{"formula": "cubic Al1 Co2 Fe1", "sg": "#225", "case": "(001) plane strained biaxially by -1%", "xc": "PBEsol+SOC", "calculated energy gap [eV]": 0.00}
{"formula": "trigonal C1 Mo2 N1 Ta2", "sg": "#164", "xc": "PET-MAD-S 1.6 (machine-learned potential)", "mean atomic volume [Å³ per atom]": 13.1}